With SevenNet-l3i5 (machine-learned potential), we obtain for RhCoCu4Al6 [P2/m] an average volume per atom of 13.7 Å3/atom.
With MACE-MPA-0 (machine-learned potential), we obtain for trigonal Mo₂Al₂CN₃ [No. 156] an average volume per atom of 9.8 Å3/atom.